DFT results

| formula | theory | remark | result |
|---|---|---|---|
| GdSi2/Si(001) Schottky junction | r2SCAN meta-GGA | - | specific interfacial energy 0.77 J/m^2 |
| ZrN(100)/Ga2AsP(100) [zincblende (110)] contact | r2SCAN+rVV10 with HSE06 band edges | this method failed a lab check: a barrier's change between two metals on one substrate | n-type Schottky barrier 1.19 eV; p-type Schottky barrier 0.57 eV |
| tetragonal HfO2(101)/Hf2N2S(0001) junction | r2SCAN+rVV10 | - | ideal work of separation 2.94 J/m^2; minimum distance across the interface d_min 2.05 Å; interfacial dipole energy 0.18 eV |
| junction between Mg0.375Zn0.625O and ZnO on ZnO(10−10) | HSE06 with spin–orbit coupling | - | conduction band step from Mg0.375Zn0.625O to ZnO -0.473 eV; theoretical bandgap of Mg0.375Zn0.625O 3.312 eV; theoretical bandgap of ZnO 2.471 eV |